Calculated properties

| Formula | Symmetry | Case | Functional | Remark | Result |
|---|---|---|---|---|---|
| P1 S3 Ti1 | R-3, No. 148 | - | PBE+D3(BJ) | - | magnetic moment 0.13 μB/atom |
| As1 Nb1 | Fm-3m, No. 225 | - | r2SCAN+rVV10 | - | density of states within about 0.2 eV of the Fermi energy 0.849 states/eV per atom; average Fermi velocity 5.779 10⁵ m/s |
| Na1 Nb1 O6 Sb2 | P4mm, No. 99 | P = 2 GPa | HSE06@PBE | - | calculated band gap 1.59 eV |
| Bi4 P1 | I4/mmm, No. 139 | - | DFT (PBE) | - | mass per unit volume 10.09 g/cm^3; mean nearest-neighbor separation 3.208 angstrom; cell length a 3.659 angstrom; c lattice constant 21.31 angstrom; average of the 8 shortest interatomic distances from the P site 3.066 angstrom |
| Na2CdSe2O6 | R-3m | - | PBE0@PBE | - | calculated lowest direct bandgap 6.191 eV |
| Al1 In3 O6 | R3, No. 146 | -2.4% strain along [0001], no Poisson relaxation | DFT (PBE) | - | average electron effective mass 0.21 m₀ |
| C2 Hf1 Ta1 | P6$_{3}$mc, No. 186 | - | PET-MAD-S 1.6 (machine-learned potential) | doubtful: it relaxed to a cell whose proportions differ from the given one's by over 8% | average volume per atom 14.8 A^3/atom |
| Au1 Ge1 Sc1 | P6$_{3}$mc, No. 186 | - | PBE+SOC | doubtful | density of states within about 0.2 eV of the Fermi energy 0.189 states/eV per atom |